Computed values

ZrNbCoSi2 in I-4m2 by DFT (PBEsol) -> volume per atom 15.5 A^3/atom
La3Zn2Cd4 in C2/m by DFT (PBEsol) -> volume per atom 24.2 A^3/atom